Task: estimate the hybrid DFT (HSE06) result for interstitial F at the NiSi0.5Ge0.5(10-1)/Si0.5Ge0.5(111) interface (1.88×10¹⁴ cm⁻²) (remark: another sort of site lies lower; a lone dopant may differ; an idealized interface; the same calculation in r2SCAN failed its lab check).
Answer: energy relative to the main interface site (as an interstitial, in the interior of Si0.5Ge0.5) 1.40 eV, energy relative to the main interface site (in place of Si, in the interface) -0.61 eV, energy relative to the main interface site (as an interstitial, in the interface) 0.00 eV and energy relative to the main interface site (as an interstitial, in the interior of NiSi0.5Ge0.5) 2.62 eV